VFe3Si2 [C2/m] was studied in DFT-r2SCAN, where its crystallographic density Dx equals 7.05 g/cm³, its ΔE vs. competing phases equals 11 meV atom⁻¹, its cohesive energy equals 5.00 eV per atom and its DOS(EF) equals 0.12 per eV per atom.
tetragonal Ga2SbSe4 [P4/nnc] (temperature: 900, bands: hse06, carriers: holes, doping: 19) was studied in perturbation theory (r²SCAN), where its ε∞ (AMSET input) equals 8.4.
Within DFT-HSE06, Ca3Ga4O9 [Cmm2] is found to have an E_f of -2.42 eV per atom.
Within DFT-r2SCAN, hexagonal Li2Se2 (lithium diselenide) [P6_3/mmc] is found to have an E_f of -1.01 eV per atom.